Si(nPr)Cl3 adsorbed on β-Si3N4(0001) with 6.0 F and 6.0 NH per nm², associative (non-dissociative) adsorption at 0.67 nm⁻² / r²SCAN+rVV10 / shortest nonbonded distance from adsorbate Cl to surface H 2.71 Å / largest change in Si-Cl bond length on adsorption 0.016 Å
an O vacancy with added H near the interface of amorphous Al2O3 on amorphous InGaZnO4, 1.5 Å into the amorphous InGaZnO4 from interface 1 / r2SCAN meta-GGA (remark: one site in one model; the carrier is trapped on other atoms nearby; not checked against measurements) / binding energy (positive if bound) relative to a free H atom (charge +1 before and after) 3.05 eV
a free-standing (-111) film of 6 cation layers cut from monoclinic (P21/c) Hf0.5Zr0.5O2, Hf and Zr in alternate planes, bare, doped with 1 Sr for Hf and 1 O vacancy per 44 Å² cell, dopants in the outermost cation layer / r²SCAN+rVV10 (remark: this method missed its lab check) / segregation energy from the film's middle (negative if favorable) -2.581 eV per Sr
amorphous indium zinc oxide with an atomic In:Zn ratio of 2:1, O atom (bonded to 4 In; 1.65 Å from the defect) at an O vacancy (charge +2; the missing O was bonded to 4 In; nearest metals In at 2.0 Å, In at 2.1 Å, In at 2.3 Å, In at 2.6 Å and In at 3.4 Å) / r2SCAN meta-GGA (remark: not checked against measurements; a learned potential made the glass; without the cell's charged background, about 0.2 eV higher per unit of positive charge; with the core hole its sign may differ) / initial-state O 1s binding-energy shift (relative to its element's mean in the defect-free film) 0.74 eV / initial-state O 1s binding-energy shift (relative to the same atom without the defect) 0.49 eV
alpha-GeTe (R3m), beryllium-for-germanium substitution (BeGe), Δμi = 0 for all elements, relative to the elemental phases / r²SCAN+rVV10 with HSE06 band edges (remark: not checked against measurements) / formation energy with Fermi level in mid gap 0.00 eV / most stable charge with Fermi level in mid gap 0.00 e
Cl interstitial in amorphous In-Zn-O (In:Zn = 1:2), at a site where it rests at charge -1 as a chloride ion, with Cl bonded to In at 2.64 Å, Zn at 2.82 Å, In at 2.89 Å, Fermi level at the conduction band minimum, against ½Cl2 / DD-PBE0 (remark: a learned potential made the glass; not checked against measurements; one site in one model) / formation energy (charge -1) -0.98 eV
gas-phase electron-impact dissociative ionization VOBr₂ + e⁻ → Br⁺ + VOBr + 2e⁻ / PBE0-D3(BJ)//ωB97X-D3(BJ) (remark: not checked against measurements) / thermochemical threshold energy at 0 K 15.11 eV
Si, magnesium at a substitutional site (MgSi), M_tot = 1 μ_B at q = -1, M_tot = 0 μ_B at q = -2 / DD-r²SCAN / transition level above valence band (-1/-2) 0.78 eV / transition level below conduction band (-1/-2) 0.37 eV
clean Cu(111) surface, reaction CF3C2H4SH → C3H4F3S* + H* (by S-H scission), 0.88 nm² surface unit cell, gas-phase pressure of 10 Pa / transition-state theory on rev-vdW-DF2//r²SCAN+rVV10 (remark: this method missed its lab check on sticking probabilities) / Arrhenius activation energy of the reaction from the adsorbed state (250 °C) 0.33 eV / log10 of the rate constant of the reaction from the adsorbed state in s⁻¹ (250 °C) 9.7 / log10 of the reverse rate constant in s⁻¹ (250 °C) 4.3 / log10 of the reaction probability per collision (250 °C) -1.5
amorphous phase of In-Ga-Zn-O with 2:3:1 cation stoichiometry, O atom (bonded to 4 In at 2.13 to 2.28 Å), defect-free quenched configuration #2 / r²SCAN with semicore states (remark: such values missed their lab check; a learned potential made the glass) / quadrupole coupling C_Q of ¹⁷O 4.12 MHz
amorphous In-Ga-Zn oxide (In:Ga:Zn = 1:1:4), Zn atom (neighbours O at 1.91, 2.02 and 2.03 Å; H at 1.67 Å; nearest metal Zn at 2.86 Å; 1.67 Å from the defect) at an O vacancy holding two H (charge 0; as two H on metals; the missing O was bonded to 1 Ga and 2 Zn; nearest metals Zn at 1.8 Å, Zn at 1.9 Å, Ga at 2.4 Å, Zn at 3.3 Å and Ga at 3.3 Å) / HSE06 on r²SCAN geometries (remark: such values missed their lab check; a learned potential made the glass) / quadrupole coupling C_Q of ⁶⁷Zn 17.5 MHz / field-gradient asymmetry η 0.05
AlNbRu₂ (Fm3̄m) / LAK (remark: not checked against measurements; it has a gap in HSE06, so may be no metal) / ballistic conductance per area (across the (001) plane) 0.0160 ×10¹⁵ S/m² / ballistic conductance per area (across the (110) plane) 0.0164 ×10¹⁵ S/m² / ballistic conductance per area (across the (111) plane) 0.0167 ×10¹⁵ S/m² / ballistic conductance per area (mean over all planes) 0.0164 ×10¹⁵ S/m²
bare Co(0001) surface, ordered monolayer of the sulfonic acid C8H18O3S (R-SO3H → RSO3* + ½ H2, R = octyl), 1-molecule cell, 3.81 molecules/nm² / r²SCAN+rVV10 on rev-vdW-DF2 geometries (remark: this kind of calculation missed its lab check; such changes were mostly too negative) / change in work function on coating -0.59 eV
ZnGaInO₄ (P2/m), indium–oxygen divacancy (VIn–VO), Ga and Zn ordered in rows, charge -1, on the O site with 1 Zn at 1.98 Å and 3 In at 2.15 to 2.17 Å and the In site with 6 O at 2.15 to 2.21 Å, atom: O with 1 Zn at 1.88 Å and 2 In at 2.06 Å, 2.4 Å from the defect / r2SCAN meta-GGA / Bader charge of O (ground state) -1.25 e / change in the Bader charge of O (from the perfect crystal) 0.03 e
two-atom system of uncharged Mg and Xe in free space, lowest state found, E(AB) − E(A) − E(B) / scalar-relativistic CCSD(T) (remark: not checked against measurements) / interaction energy (0.5 Å apart) 1238.1 eV / interaction energy (0.6 Å apart) 737.3 eV / interaction energy (0.7 Å apart) 458.4 eV / interaction energy (0.8 Å apart) 285.5 eV / interaction energy (0.9 Å apart) 182.5 eV / interaction energy (1 Å apart) 121.6 eV
reaction SiH(CH₃)₃(g) + Si₂H₆(g) → CH₃Si(CH₃)₂SiH₃(g) + SiH₄(g) / ωB97X-D3(BJ) / reaction entropy at 298 K and 1 bar -8.9 J/(mol K) / zero-point contribution to the reaction enthalpy -2.7 kJ/mol
two-atom system of uncharged Li and Cd in free space, lowest state found, E(AB) − E(A) − E(B) / scalar-relativistic PBE0 (remark: not checked against measurements) / interaction energy (0.1 Å apart) 9664.1 eV / interaction energy (0.125 Å apart) 6658.5 eV / interaction energy (0.15 Å apart) 4837.1 eV / interaction energy (0.2 Å apart) 2866.3 eV / interaction energy (0.25 Å apart) 1854.3 eV / interaction energy (0.3 Å apart) 1239.7 eV
Ti₂CN (I4₁/amd), vacancy-mediated tungsten diffusion, ordered alloy, substitutional on the Ti site, paired with a Ti vacancy / optB86b-vdW on r²SCAN geometries (remark: the same calculation in r2SCAN missed its lab check; diffusion in real samples may be far faster) / activation energy of diffusion with equilibrium vacancies (against bulk Ti) 10.15 eV
MgO, gold-for-magnesium substitution (AuMg) / DD-RSH-CAM / distance from the Au atom to its nearest neighbour, O (charge -3) 2.42 Å / displacement of the Au atom from the lattice site (charge -3) 0.17 Å
conversion of surface-bound Zn(C₂H₅) and IrF₆ into surface-bound Zn(C₂H₅)F and IrF₅ on Ir(111) / rev-vdW-DF2 (remark: this method missed its lab check; a lower minimum lies just before the saddle) / activation barrier from the separately adsorbed reactants 0.72 eV
V_O in amorphous In-Ga-Zn-O (In:Ga:Zn = 2:1:2 at. ratio), realization no. 4 of the 161-atom cell, electron chemical potential at the CBM, atomic reference ½O₂ / HISS (remark: a learned potential made the glass; not checked against measurements) / formation energy at the most stable site (charge 0) 2.42 eV
freestanding (010)-oriented ZrO₂ thin film 3 cation layers thick, cut from the ferroelectric orthorhombic Pca2_1 phase, c as the polar axis, unpassivated / r²SCAN+rVV10 (remark: not checked against measurements; it may have no barrier to the lower form; only metastable) / mean cation Bader charge in cation layer 1 (counted from the face with the higher vacuum level) 2.57 e / mean cation Bader charge in cation layer 2 (counted from the face with the higher vacuum level) 2.66 e / mean cation Bader charge in cation layer 3 (counted from the face with the higher vacuum level) 2.58 e
decomposition of surface-bound BHCl₂ to surface-bound BHCl and chlorine adatom on Ni(111) / optB88-vdW//rev-vdW-DF2 (remark: the same calculation in rev-vdW-DF2 missed its lab check) / activation barrier from the adsorbed reactant 0.13 eV / energy of the transition state relative to the gas-phase reactant -1.30 eV
OH-terminated amorphous SiO₂ (4.1 OH nm⁻²), band of the C-H stretch of CH2 bonded to C and N (the higher in wavenumber of 2 such; one mode per cell) at the reacting site before the step O-H* + O-Hf(NEtMe)3* → (O)2Hf(NEtMe)2* + HNEtMe (earlier: Hf(NEtMe)4 binds at O-H and loses NEtMe as HNEtMe), 1.5 nm² per periodic cell / r²SCAN+rVV10 (remark: not checked against measurements; one small patch, and a learned potential made the glass) / infrared intensity (per cell, field normal to the surface) 6.7 km/mol